First-principles data

- MgPt/Al2O3: r²SCAN (remark: a learned potential made the glass) metal work function after separation from the dielectric 3.43 eV, unrelaxed interfacial separation energy per unit area 1.95 J/m²
- interface between Ag (111) and V-terminated V2AlC (0001) (211 MAX type): r²SCAN+rVV10 separation work 3.17 J/m², W_adh (upper limit 2 × metal surface energy) 2.48 J/m², equilibrium wetting angle θ_eq 0 °, vertical distance across the interface 2.41 angstrom
- P63/mmc Ru(0001) on R-3 SbI3(0001): r²SCAN+rVV10 (remark: this method failed a lab check: work of separation) ideal work of separation (W_sep) 1.50 J/m²
- Fm-3m RbCl(100) on I4/mmm Ca4Sb2O(001): r²SCAN+rVV10 ideal work of separation (W_sep) 0.621 J/m², smallest cross-interface atomic separation 2.90 angstrom, interface dipole -1.86 eV
- 1L-YOI/1L-WS2: r²SCAN+rVV10 with HSE06 band edges (remark: this method failed a lab check: barrier for holes) valence-band edge of WS2 above that of YOI 0.993 eV
- P-3m1 Cs2PtC2(10-10) on Fd-3m Si(111), fit 4: r²SCAN+rVV10 with HSE06 band edges valence-band edge of Cs2PtC2 above that of Si 0.235 eV, conduction-band edge of Cs2PtC2 above that of Si 0.634 eV
- HfO2/4H-SiC: dielectric-dependent PBE0 (remark: a learned potential made the glass) calculated insulator band gap 6.24 eV
- TiO2 (110) [P4_2/mnm]/orthorhombic Cs2P3 (111) interface: r²SCAN+rVV10 with HSE06 band edges valence-band edge of TiO2 above that of Cs2P3 -2.80 eV, conduction-band edge of TiO2 above that of Cs2P3 -0.812 eV
- interface of InxAl1−xN (x = 0.25) with AlxGa1−xN (x = 0.0625), strained to In0.125Ga0.875N (0001): HSE06 with spin–orbit coupling calculated band gap E_g of Al0.0625Ga0.9375N 3.15 eV
- C2/m Lu2Si2O7(110) on C2/m Sc2Si2O7(110): r²SCAN+rVV10 with HSE06 band edges valence-band edge of Lu2Si2O7 above that of Sc2Si2O7 0.0198 eV, conduction-band edge of Lu2Si2O7 above that of Sc2Si2O7 0.358 eV
- P-4m2 AlInP2(100) [zincblende (110)] on I-4 BAsO4(100), fit 2: r²SCAN+rVV10 with HSE06 band edges valence-band edge of AlInP2 above that of BAsO4 4.50 eV, conduction-band edge of AlInP2 above that of BAsO4 -0.0605 eV
- monolayer SnS on PtTe2: r²SCAN+rVV10 with HSE06 band edges (remark: this method failed a lab check: a barrier's change between two contacts, against spectra) E_c − E_F at the interface 1.15 eV, E_F − E_v at the interface 0.988 eV
- Re solute in Cu at 400 K: r²SCAN segregation free energy at grain boundaries (ΔF_seg) -0.270 eV, segregation energy at the most favorable site -0.362 eV, change in crystal volume due to one solute atom 4.50 Å3
- rhombohedral Sb2Te3 (0001)/tetragonal CuGaS2 (110) interface: r²SCAN+rVV10 ideal work of separation (W_sep) 0.281 J/m², smallest cross-interface atomic separation 2.79 angstrom, interface dipole -0.605 eV
- body-centered tetragonal In (101)/cubic YH2 (111) interface: r²SCAN+rVV10 ideal work of separation (W_sep) 1.24 J/m², smallest cross-interface atomic separation 2.81 angstrom, Φ(In) − Φ(YH2) 1.05 eV
- NbWNi6 (space group P4/mmm): r²SCAN shear modulus 102 GPa, Young's modulus 270 GPa